| Crystal | Case | Method | d_min(Cu-N), central atom to ligand [angstrom] | Maximum centre–ligand Cu–N bond distance [angstrom] | IAO partial charge of the central Cu atom [e] | q(Cu) of the central atom from Bader analysis [e] |
|---|---|---|---|---|---|---|
| gaseous Cu(nacnac)(NCMe) | NCMe: acetonitrile, nacnac: N,N'-dimethyl-2,4-pentanediiminato | PBE0-D3(BJ) | 1.831 | 1.929 | 0.75 | 0.69 |